Computed values

DFT (PBEsol) gives Fe2Ni5 (C2/m) (+4.5% biaxial strain in the (001) plane) an a-axis lattice constant of 8.548 Å, a lattice constant b of 2.572 Å, a unit-cell edge length c of 7.027 Å, a D_calc of 8.721 g/cm³, a mean nearest-neighbour (NN) spacing of 2.428 Å and a minimum first-shell coordination distance d_min of Ni of 2.408 Å.
DFT (PBEsol) predicts that cubic MnFeNiAl (F-43m) has a magnetic moment per atom of 1.00 μ_B/atom.